Computed values

| Crystal | Space group | System | Theory | Remark | Result |
|---|---|---|---|---|---|
| h-boron nitride | - | +1% uniaxial strain along [1-100] | DFT-LDA | - | strain energy per atom 2.366 meV/atom; σ_uniaxial (tensile > 0) 8.845 GPa |
| Mn3Ni3AsP2 | P-6 | -2.4% biaxial strain in the (0001) plane | SevenNet-0 (machine-learned potential) | - | strain energy per atom 11.79 meV/atom; ⟨σ_∥⟩ (tension positive) -7.226 GPa |
| orthorhombic GaVO₄ (gallium vanadate) | Pmc2₁ | -3% biaxial strain in the (001) plane | PET-MAD-S 1.6 (machine-learned potential) | - | strain energy per atom 16.39 meV/atom; ⟨σ_∥⟩ (tension positive) -7.950 GPa |
| SnBi2Te4 | I-4m2 | +1% uniaxial strain along [001] | DFT (PBE) | - | strain energy per atom 0.810 meV/atom; σ_uniaxial (tensile > 0) 0.748 GPa |
| double perovskite Cs₂InSbBr₆ | - | -2% biaxial strain in the (111) plane | DFT (PBE) | - | strain energy per atom 1.424 meV/atom; ⟨σ_∥⟩ (tension positive) -0.265 GPa |
| orthorhombic WMoN₂ | Pmm2 | -2% biaxial strain in the (100) plane | MACE-MPA-0 (machine-learned potential) | - | strain energy per atom 21.18 meV/atom; ⟨σ_∥⟩ (tension positive) -17.47 GPa |
| ScIn4AlN6 | Cm | -1% uniaxial strain along [100] | DFT (PBE) | - | strain energy per atom 0.775 meV/atom; σ_uniaxial (tensile > 0) -1.580 GPa |
| CdMg4O5 | I-4m2 | -2.4% biaxial strain in the (001) plane | DFT (PBEsol) | - | strain energy per atom 4.092 meV/atom; ⟨σ_∥⟩ (tension positive) -2.192 GPa |
| orthorhombic Hg₂ZnTe₃ | Imm2 | +3% uniaxial strain along [010] | CHGNet 0.3.0 (machine-learned potential) | doubtful: it relaxed to a cell whose proportions differ from the given one's by over 8% | strain energy per atom 0.129 meV/atom; σ_uniaxial (tensile > 0) 0.015 GPa |
| layered LiTiO₂ | - | +1.6% uniaxial strain along [1-100], other dimensions held | PET-MAD-S 1.6 (machine-learned potential) | - | strain energy per atom 1.750 meV/atom; σ_uniaxial (tensile > 0) 3.836 GPa |
| cubic perovskite cesium cadmium fluoride | Pm3̄m | +1% biaxial strain in the (111) plane | PET-OMat-S (machine-learned potential) | - | strain energy per atom 0.940 meV/atom; ⟨σ_∥⟩ (tension positive) 0.788 GPa |
| rhombohedral BiSb₃Se₆ | R3m | -3% biaxial strain in the (0001) plane | DFT-LDA | - | strain energy per atom 15.63 meV/atom; ⟨σ_∥⟩ (tension positive) -3.287 GPa |
| monoclinic HfPtS₄ | P2/m | +1.5% biaxial strain in the (100) plane | optB88-vdW | - | strain energy per atom 4.220 meV/atom; ⟨σ_∥⟩ (tension positive) 2.146 GPa |
| monoclinic CdZn₂O₃ | Cm | +1.5% shear strain between [100] and [010] | r2SCAN meta-GGA | - | strain energy per atom 0.236 meV/atom; shear component of the stress tensor 0.407 GPa |
| monoclinic Nb₈AsP₇ | C2 | +0.5% uniaxial strain along [100] | MACE-MPA-0 (machine-learned potential) | - | strain energy per atom 0.408 meV/atom; σ_uniaxial (tensile > 0) 1.652 GPa |
| Ga3Al3P5As | P3m1 | +1% biaxial strain in the (0001) plane, other dimensions held | PET-OMat-S+D3(BJ) (machine-learned potential) | - | strain energy per atom 2.689 meV/atom; ⟨σ_∥⟩ (tension positive) 2.014 GPa |
| orthorhombic CaYb | Pmmn | -0.75% uniaxial strain along [100] | PET-OMat-S (machine-learned potential) | doubtful: it relaxed to a cell whose proportions differ from the given one's by over 8% | strain energy per atom 0.145 meV/atom; σ_uniaxial (tensile > 0) -0.199 GPa |
| tetragonal Ba₃Sn₂TiO₉ | P4/mmm | +1.6% biaxial strain in the (100) plane | PET-MAD-S 1.6+D3(BJ) (machine-learned potential) | - | strain energy per atom 7.147 meV/atom; ⟨σ_∥⟩ (tension positive) 5.070 GPa |
| orthorhombic Mg₂Hg₃Te₅ | Imm2 | +1.5% shear strain between [100] and [010] | PET-OMat-S+D3(BJ) (machine-learned potential) | - | strain energy per atom 0.170 meV/atom; shear component of the stress tensor 0.102 GPa |
| CrGeTe₃ (chromium germanium telluride) | - | 2D sheet, -2.4% biaxial strain in its plane | MACE-MPA-0 (machine-learned potential) | - | strain energy per atom 10.65 meV/atom; average in-plane stress σ_2D (+ tensile, − compressive) -1.791 N/m |
| TiSn3S8 | R-3m | +2.25% biaxial strain in the (0001) plane | SevenNet-l3i5 (machine-learned potential) | - | strain energy per atom 5.509 meV/atom; ⟨σ_∥⟩ (tension positive) 1.583 GPa |
| CdI2-type hafnium disulfide | - | -1% biaxial strain in the (0001) plane | DFT-LDA | - | strain energy per atom 2.388 meV/atom; ⟨σ_∥⟩ (tension positive) -1.913 GPa |
| rocksalt cesium chloride | - | -1% biaxial strain in the (001) plane | PET-OMAD-S (machine-learned potential) | - | strain energy per atom 0.999 meV/atom; ⟨σ_∥⟩ (tension positive) -0.407 GPa |
| tetragonal Ba₂SrSn₃O₉ | P4/mmm | +3% biaxial strain in the (001) plane | rigid-ion Morse (force field) | - | strain energy per atom 21.21 meV/atom; ⟨σ_∥⟩ (tension positive) 7.711 GPa |
| monoclinic Sc₂GaAlO₆ | Cm | +3.6% biaxial strain in the (100) plane, other dimensions held | PET-OMat-S (machine-learned potential) | - | strain energy per atom 26.04 meV/atom; ⟨σ_∥⟩ (tension positive) 9.445 GPa |
| orthorhombic Ta₂WMoC₄ | Amm2 | +1.5% biaxial strain in the (010) plane | PET-OMat-S (machine-learned potential) | - | strain energy per atom 9.473 meV/atom; ⟨σ_∥⟩ (tension positive) 9.118 GPa |
| Hf3ZrO8 | P1 | -1.5% biaxial strain in the (001) plane | MACE-MPA-0 (machine-learned potential) | - | strain energy per atom 6.997 meV/atom; ⟨σ_∥⟩ (tension positive) -6.616 GPa |
| hexagonal NaLiBa₆N₂ | P6̄m2 | +3% biaxial strain in the (0001) plane | MACE-MPA-0 (machine-learned potential) | - | strain energy per atom 5.191 meV/atom; ⟨σ_∥⟩ (tension positive) 0.608 GPa |
| trigonal Sn₇Si | P3m1 | -0.75% biaxial strain in the (10-10) plane | r2SCAN meta-GGA | - | strain energy per atom 1.182 meV/atom; ⟨σ_∥⟩ (tension positive) -0.768 GPa |
| LiInO2 | R-3m | +1.5% uniaxial strain along [0001], other dimensions held | DFT (PBEsol) | - | strain energy per atom 0.802 meV/atom; σ_uniaxial (tensile > 0) 2.092 GPa |
| LiNbO3-type magnesium metasilicate | - | -3% uniaxial strain along [0001] | rigid-ion Morse (force field) | - | strain energy per atom 7.763 meV/atom; σ_uniaxial (tensile > 0) -9.413 GPa |
| theta-Al2O3 | C2/m | +3.38% shear strain between [001] and [010] | vdW-DF2 | - | strain energy per atom 1.913 meV/atom; shear component of the stress tensor 1.760 GPa |